Calculated properties

bare α-quartz SiO2(0001), closed by siloxane bridges, reaction HfCl4 → HfCl3* + Cl* (dissociative adsorption), 1.44 nm² cell | rev-vdW-DF2//r²SCAN+rVV10 (remark: r2SCAN+rVV10 missed its lab check on barriers; a lower path may exist; another bond may react more easily; may be largely strain; the saddle may be that of another motion) | reverse reaction barrier 0.57 eV